Computed values

DFT-PBEsol run on RuPt4 (I4/m, No. 87) finished: C33 = 428.0 GPa, C44 = 147.7 GPa, Hill-averaged Poisson ratio = 0.321, polycrystalline P-wave velocity = 4.825 km/s, polycrystalline transverse sound velocity = 2.478 km/s, Θ_D (elastic) = 337.6 K